DFT results

| formula | case | functional | remark | shortest Ru–Ru bond length [angstrom] | largest bond length d(Ru–Ru) [angstrom] | surface–adsorbate Ru–O bond length [angstrom] | surface–adsorbate Ru–C bond length [angstrom] |
|---|---|---|---|---|---|---|---|
| Ru(0001), with a quarter layer of O in hcp hollows (2×2) | surface Ru atom (bonded to 9 Ru, and to O and C of the adsorbate; 1.2 Å below the adsorbate-free surface's top heavy atom; one of 3 alike) beside intact adsorbed Cr(CO)6, coverage 0.99 per nm² | r2SCAN+rVV10 | at best metastable, as a reacted form is lower | 2.55 | 2.75 | 2.12 | 2.19 |